Calculated properties

interstitial O atom close to the interface between SiO₂ and Si(001) (model no. 2), 0.1 Å into the Si from interface 1, bonded to 2 Si at charge 0 | TASK (remark: one site in one model; shallow levels aren't counted) | single stable charge state over the full range of E_F in the Si gap 0.00 e